Simulation summary

SevenNet-l3i5+D3(BJ) (machine-learned potential) run on ScLuO3 (space group R-3c) finished: elastic tensor component C44 = 52.61 GPa, VRH Poisson's ratio = 0.365, longitudinal acoustic velocity (polycrystalline average) = 5.308 km/s, polycrystalline transverse sound velocity = 2.448 km/s, ΘD (elastic) = 348.4 K